Computed values

We ran TPSS on YV₂O₆ (space group P3̄1m) and found that its largest on-site spin moment is 0.571 μB.
When CaK₂I₄ (space group C2/m) is calculated with PET-MAD-S 1.6 (machine-learned potential), the Voigt–Reuss–Hill shear modulus is 6.66 GPa, the E_VRH is 16.74 GPa, the Poisson's ratio (Voigt–Reuss–Hill average) is 0.257, the longitudinal sound speed in the polycrystalline material is 2.407 km s⁻¹, the transverse wave speed c_T in a polycrystalline solid is 1.376 km s⁻¹ and the elastic Debye temperature θ_D is 130.7 K.